Simulation summary

| compound | symmetry | system | functional | remark | D(E) averaged from about 0.4 eV below to about 0.4 eV above E_F [states/eV per atom] |
|---|---|---|---|---|---|
| Zr4NO | I41md | uniaxial strain ε = -1% along [001] | r²SCAN | doubtful: the average over energy may be far from the value at the Fermi level itself, and can even change the other way | 0.452 |